First-principles data

crystal, space group, method, mixing energy relative to Nb₃S and Nb₃Se in the Pm3̄n structure [meV per atom]
ordered Nb₃Se₀.₅S₀.₅, Pm3̄, SevenNet-l3i5 (machine-learned potential), 3.608